{"compound": "O_i in a-Ga-Zn-O (Ga:Zn = 1:1)", "system": "at a site where it rests at charge 0 as a peroxide ion, with O bonded to Zn at 1.96 Å, Zn at 2.07 Å, and O bonded to Zn at 2.03 Å, Zn at 2.16 Å, Zn at 2.19 Å, Zn at 2.42 Å, Fermi level at the conduction band minimum, against ½O2", "method": "DFT-r2SCAN", "remark": "a learned potential made the glass; not checked against measurements, and a related check on crystals missed; a single hole may be bound too weakly; one site in one model; may include the glass's own relaxation; a lower form of another sort isn't counted", "defect formation energy, q = -1 [eV]": -0.60}
{"compound": "reaction Ir(CH2CHCHCH2)(Cp)* → Ir(CH2CHCCH2)(Cp)* + H* on Ir(211) precovered with 7.7 NH per nm²", "system": "1.82 nm² cell", "method": "optB88-vdW//rev-vdW-DF2", "remark": "the same calculation in rev-vdW-DF2 missed its lab check on clean surfaces' barriers; the barrier may be too high, as the path starts above the reactants' lowest state; the clean surface was searched harder than the layer; it binds differently on the clean surface", "ΔEa,app (covered − clean), with gas-phase reference states [eV]": 3.23}
{"compound": "hexagonal La2O3", "space_group": "P-3m1", "system": "Mn on La's site, charge 0, spin 2, about C1 symmetry, nucleus: O with 1 Mn at 1.93 Å and 3 La at 2.40 to 2.43 Å, 1.93 Å from the atom with the most spin", "method": "r2SCAN on HSE06 geometries", "e²qQ/h for ¹⁷O [MHz]": -3.00, "∫(ρ↑ − ρ↓) dV over the atom's Voronoi cell [electrons]": 0.034}
{"compound": "monoclinic HfO2", "space_group": "P21/c", "system": "Y on Hf's site next to a vacancy of O, in its lowest form at each charge", "method": "DFT-HSE06", "remark": "not checked against measurements", "relaxation volume at charge +1, Fermi level at the top of the valence band [Å³]": 4.9, "relaxation volume of the defect with charge +1, electron chemical potential at the CBM [Å³]": 5.0, "slope of defect formation energy vs. (001) biaxial tensile strain, charge state +1, Fermi level at VBM [meV/%]": -58, "first derivative of the defect formation energy with respect to tensile strain, [100] uniaxial stress, q = +1, Fermi level pinned at the top of the valence band [meV/%]": -4}
{"compound": "hexagonal SiC (4H, P6₃mc) containing 7.6×10²⁰ Ti atoms/cm³ in place of 1.56% of the C atoms", "system": "periodic array of neutral dopants, site beside 4 Si (quasi-cubic), at the undoped r2SCAN lattice, site symmetry m, no spin-orbit coupling", "method": "DFT-r2SCAN", "remark": "not checked against measurements", "calculated mean energy of the lowest Ti d level in the gap (above the valence band edge) [eV]": 1.06, "calculated bottom of the lowest Ti d level in the gap (above the valence band edge) [eV]": 0.92, "calculated top of the lowest Ti d level in the gap (above the valence band edge) [eV]": 1.20, "filling of the lowest Ti d level in the gap [%]": 100, "share on Ti of the lowest Ti d level in the gap [%]": 45}
{"compound": "amorphous indium-gallium oxide (1:5 In:Ga)", "system": "Ga atom (with a share of the trapped electrons; neighbours O at 1.89, 1.90 and 1.92 Å; nearest metal In at 2.66 Å; 1.52 Å from the defect) at an O vacancy (charge 0; the missing O was bonded to 1 In and 2 Ga; nearest metals Ga at 1.5 Å, In at 1.8 Å, Ga at 2.3 Å, Ga at 3.2 Å and Ga at 3.4 Å)", "method": "HSE06 ΔSCF on r2SCAN geometries", "remark": "not checked against measurements; a learned potential made the glass", "Ga 2p core-level binding energy shift relative to the Ga average in the defect-free film [eV]": -0.35}
{"compound": "Ge(100)-(2×1), with one SH and one H on each dimer, and every SH on the same side of the row", "system": "band of the Hf-S stretch of S bonded to Ge and Hf (mixed with the Ge-S stretch of S bonded to Ge and Hf; one mode per cell) at the reacting site after the step S-H* + HfCl4 → S-HfCl3* + HCl, 1.3 nm² cell", "method": "DFT-PBEsol", "remark": "the product may have lower forms", "harm. freq. [cm⁻¹]": 353}
{"compound": "wurtzite AlN", "space_group": "P63mc, no. 186", "system": "Sc substitutional on Al neighboring a C substitutional on N (Sc_Al–C_N), charge 0, spin 1/2, about C3v symmetry, nucleus: C with 3 Al at 1.94 to 1.95 Å and 1 Sc at 2.12 Å, part of the defect and with the most spin", "method": "r2SCAN on HSE06 geometries", "∫(ρ↑ − ρ↓) dV over the atom's Voronoi cell [electrons]": 0.671}